Computed values

Compound, Case, Theory, Largest chlorine–molybdenum–chlorine bond angle [deg]
gaseous MoCl3Br⁻, "quartet, anion of: bromotrichloromolybdenum", ωB97X-D3(BJ), 115
gaseous MoMeCl5, name: pentachloro(methyl)molybdenum, ωB97X-D3(BJ), 172
gaseous MoMeCl4⁻, "triplet, anion of: tetrachloro(methyl)molybdenum", ωB97X-D3(BJ), 176
gaseous MoMeCl4, name: tetrachloro(methyl)molybdenum, ωB97X-D3(BJ), 163